monoclinic CdZn3O4 (space group Cm), (010) surface plane, 5.0 Å thick film | PBE0@PBE | ionization energy 7.69 eV
BeZn2SSe2 (space group P3m1), (11-20) surface, 9.5 Å film | PBEsol+D3(BJ) | ionization energy 5.77 eV
α-TiCl3 (space group R-3), sheet, 1 layer | DFT (r2SCAN) | ionization energy 5.67 eV
monoclinic CsInTe3 (space group P21/c), (010) surface plane, 19.9 Å thick film | DFT-LDA | ionization energy 4.38 eV
orthorhombic silicon phosphide, two-dimensional structure, 1L | PBEsol+D3 | ionization energy 6.00 eV
MgO (space group Fm-3m), (110) surface, 6.0 Å film | DFT (r2SCAN) | ionization energy 4.91 eV; vs measured: MgO (Fm-3m): ionisation energy 6.7 eV (MIES)
monoclinic WMoS4 (space group Cm), two-dimensional structure, 1L | HSE06@PBE | ionization energy 5.97 eV
gallium(III) nitride, thin (10-10)-oriented layer, ≈11 Å thick, Ga → In substitution at the outermost Ga sites | DFT (PBE) | ionization energy 4.77 eV
GaAl2Sb3 (space group Imm2), (100) surface, 4.4 Å film | DFT (PBEsol) | ionization energy 5.05 eV
orthorhombic sodium bismuth sulfide (space group Fdd2), (010) surface plane, 5.8 Å thick film | HSE06@PBE | ionization energy 5.25 eV
rutile germanium oxide, (001) surface plane, 5.8 Å thick film | PBEsol+D3(BJ) | ionization energy 8.13 eV
hexagonal Ba3GaN3 (space group P63/m), (0001) surface plane, 11.4 Å thick film | vdW-DF-C09 | ionization energy 2.33 eV